Simulation summary

| Formula | Symmetry | Case | lab value | Functional | Remark | Result |
|---|---|---|---|---|---|---|
| YCu<sub>4</sub>Al<sub>8</sub> | I4/mmm | - | - | GGA-PBEsol | doubtful: it includes the strain energy of another functional's geometry | enthalpy of formation -0.3 eV atom⁻¹ |
| La<sub>2</sub>Co<sub>2</sub>GaAs | Imm2 | - | - | SevenNet-0 (machine-learned potential) | doubtful: it relaxed to a cell whose proportions differ from the given one's by over 8% | enthalpy of formation -0.6 eV atom⁻¹ |
| lithium iron nitride | Ibam | under an applied pressure of 8 GPa | - | RPBE | doubtful | V/N 9 Å^3/atom |
| cadmium chromium selenide spinel | - | uniaxially strained by -1% along [111] | - | GGA-PBE | - | max. atomic spin moment m<sub>s</sub> 2.996 μB; ΔE vs. the undeformed cell 0.627 meV per atom; stress along the uniaxial loading direction (positive for tension) -0.840 GPa |
| tetragonal lead titanate | - | - | - | GGA-PBE | doubtful: it relaxed to a cell whose proportions differ from the given one's by over 8% | calculated band-gap energy 1.9 eV |
| Si<sub>3</sub>C | P3m1 | (0001)-plane biaxial strain: +2.4%, cell clamped out of plane | - | Tersoff (force field) | - | ΔE vs. the undeformed cell -79.97 meV per atom; mean biaxial stress (tension positive) 6.136 GPa |
| ZrVC<sub>2</sub> | P4/mmm | - | - | PET-OMAD-S (machine-learned potential) | - | lowest optical phonon frequency at Γ (imaginary shown as negative) 228.9 cm^-1 |
| epsilon-iron monosilicide | - | ε = +1.6% along [111], all other strain components zero | unstrained FeSi (B20, P213): band gap 0.06 eV (approximate value) | HSE03 | doubtful: the step to a band edge, which was taken from another method's bands, may not hold here | calculated band-gap energy 1.1 eV |